First-principles data

Calculations on Ag2Cu2Cl3Br (space group Pmm2) with r2SCAN+D4 (remark: doubtful: it includes the strain energy of another functional's geometry) yield a heat of formation of -0.50 eV per atom.
Calculations on ordered Hf₀.₅Zr₀.₅N (space group P6̄m2) with PET-OMAD-S (machine-learned potential) yield a heat of formation of -1.93 eV per atom.
Calculations on KHgAs₃O₆ (space group R3) with MACE-MPA-0 (machine-learned potential) yield a heat of formation of -1.27 eV per atom.
With LDA, we obtain for 2H-SiC (space group P63mc) (started as wurtzite) a heat of formation of -0.28 eV per atom. As measured, SiC (cubic, beta, F-43m) has a formation enthalpy of -65.3 kJ/mol, or -0.338 eV/atom (298.15 K).
With PBE, we obtain for aluminum oxide (space group R3̄) a heat of formation of -2.96 eV per atom. Experiment gives Al2O3 (α, R-3c) a formation enthalpy of -1675.7 kJ/mol.
Calculations on SnGeSiSe₆ (space group P2) with PBEsol yield a heat of formation of -0.09 eV per atom.
With PBEsol, we obtain for TiFeO3 (space group R3c) a heat of formation of -2.27 eV per atom. Experimentally, TiFeO3 (ilmenite, R-3) has a formation enthalpy of -1233.3 kJ/mol (298 K).
With PBE, we obtain for the palladium nickel platinum germanide Pd₂NiPtGe₄ (space group Pm) (remark: doubtful: it includes the strain energy of another functional's geometry) a heat of formation of -0.40 eV per atom.